Calculated properties

We ran r2SCAN on ordered Sn0.25Si0.25Ge0.5 in No. 122 and found that its hole effective mass mh* harmonically averaged over directions is 0.097 m_e.

When Ge3Si in R-3m (+2% biaxial strain in the (0001) plane) is calculated with SevenNet-0 (machine-learned potential), the ΔE vs. the undeformed cell is 4.802 meV/atom and the mean in-plane stress σ∥ (positive = tensile) is 1.671 GPa.

We ran PET-OMat-S (machine-learned potential) on Pt2Ge in P63/mmc (at 1.5 GPa) and found that its mean atomic volume is 15.9 Å3/atom.

We ran SCAN on ordered CdS0.25Se0.5Te0.25 in No. 156 (P3m1 order with 10% unlike pairs) (remark: doubtful: it includes the strain energy of another functional's geometry) and found that its relative energy vs. the P3m1 ordering with 40% heteroatomic pairs is -0.592 meV/atom.